r²SCAN gives CsAu (space group Cmcm, #63) (no spin) a formation enthalpy of -0.38 eV atom⁻¹.

r²SCAN gives AgScIr2O6 (space group C2/m, #12) a formation enthalpy of -1.52 eV atom⁻¹.

r2SCAN+rVV10 gives CrRuTe3 (space group P2/m, #10) a formation enthalpy of -0.34 eV atom⁻¹.

r²SCAN gives Mn2VO5 (space group C2/c, #15) a formation enthalpy of -2.28 eV atom⁻¹.

r2SCAN+rVV10 predicts that MgAl2Se4 (space group P-3m1, #164) has a V/N of 24.0 Å³ per atom.

r²SCAN predicts that Co7Ni2Al (space group P4/mmm, #123) has a formation enthalpy of -0.11 eV atom⁻¹.

r2SCAN+U gives Ti2SnRu3O12 (space group I41md) a V/N of 10.8 Å³ per atom.

r2SCAN+DMFT at 600 K with a fixed double counting, paramagnetic predicts that Zr2Co2NiCuAl2 (space group R3m) (double counting: fixed, bands: r2scan, kelvin: 600) has an energy gap from paramagnetic DMFT of 0.0 eV, a DMFT mass renormalization of 1.44, a Sommerfeld coefficient γ per formula unit from DMFT of 29.8 mJ/(mol K²), a largest long-lived local moment along one axis in paramagnetic DMFT of 0.37 Bohr magnetons and a largest DMFT instantaneous on-site magnetic moment (z component) of 1.41 Bohr magnetons.

LAK predicts that Cs2RbK6P3 (space group P-3m1, #164) has a computed band gap of 0.63 eV.

r2SCAN+U gives ZrTiVO6 (space group Pna2_1, #33) a V/N of 10.4 Å³ per atom.

r²SCAN predicts that Ni2Pd6Te (space group Cmmm) has a K0 of 152 GPa.

r²SCAN gives Y3Ge (space group P2_1/m, #11) a formation enthalpy of -0.46 eV atom⁻¹.

evGW0 from r2SCAN predicts that CaLaMgTaO6 (space group R3, #146) has a smallest direct gap from eigenvalue self-consistent GW0 of 7.44 eV.

r²SCAN gives Th3Zr2Sb2S (space group P4/mmm, #123) a shear modulus G of 21 GPa and an E of 59 GPa.

r2SCAN+U predicts that NaLaCr2O4 (space group P4/mmm, #123) has a shear modulus G of 60 GPa and an E of 149 GPa.

the learned potential PET-MAD, at its own relaxed structure and not DFT's gives NbAuSn2 (space group Ama2, #40) a MLIP-relaxed volume of 21.19 Å³ per atom, a formation energy ΔEf with structures relaxed and evaluated by a machine-learned interatomic potential of -0.148 eV atom⁻¹ and a MLIP energy above competing phases (MLIP-relaxed structures) of -3 meV/atom.